HSE predicts that a substitutional molybdenum impurity at the gallium site in wurtzite GaN (P6_3mc, hexagonal) (q = +2, S = 1/2, approximate Cs symmetry) has an integrated spin density summed over all Ga sites of 0.09 electrons, an integrated spin density summed over all Mo sites of 0.76 electrons and an integrated spin density summed over all N sites of 0.16 electrons.
r²SCAN on HSE06 geometries gives the magnesium–tin complex (Mg_{Ga}–Sn_{Ga}) in monoclinic Ga2O3 (+1 charge state, spin-1/2, at Ga sites with 6 and 6 O neighbors at average distances of 2.00 and 2.00 Å respectively, near-C1 symmetry) an integrated spin density summed over all Ga sites of -0.02 electrons, an integrated spin density summed over all Mg sites of 0.00 electrons, an integrated spin density summed over all O sites of 1.02 electrons and an integrated spin density summed over all Sn sites of 0.00 electrons.